formula & space group & case & functional & remark & result & experimental value \\
\hline
WMo3Se2Te6 & P-6m2 & +3.38% shear strain between [11-20] and [1-100] & rev-vdW-DF2 & - & mean distance to the closest neighbouring atom 2.662 Å; minimum first-shell distance around Se 2.557 Å; distance from selenium to the furthest atom in its first coordination sphere 2.584 Å & - \\
tetragonal FeGeIr3Ni3 & #99 & - & MACE-MPA-0 (machine-learned potential) & not the ground state & Hill shear modulus 89.97 GPa; Young's modulus (Voigt–Reuss–Hill average) 238.6 GPa; C11 326.7 GPa; C12 170.0 GPa; C13 192.8 GPa; C33 293.2 GPa & - \\
SnSi3CGe3 & Cm & +1% uniaxial strain along [100] & GGA-PBE & - & theoretical minimum vertical band gap 0.229 eV & - \\
rutile (titania) & - & -1% (001) biaxial strain & GGA-PBEsol & - & theoretical minimum vertical band gap 1.863 eV & unstrained TiO2 (rutile, P42/mnm): smallest direct gap 3.2 eV \\
trigonal AgCl2Na & #164 & - & PW91 & doubtful: it includes the strain energy of another functional's geometry & formation energy -1.17 eV atom⁻¹ & - \\
FeCoPd & I4mm & - & GGA-PBEsol & - & magnetic moment 1.60 μ_B/atom & - \\
Mg5S4Te & R-3m & - & GGA-PBEsol & - & cell volume per atom 18.9 Å³ per atom & - \\
B19 MoPt & - & - & GGA-PBE & - & D(E) averaged from about 0.2 eV below to about 0.2 eV above EF 0.706 states/eV per atom; avg. Fermi velocity vF 3.808 10⁵ m/s & - \\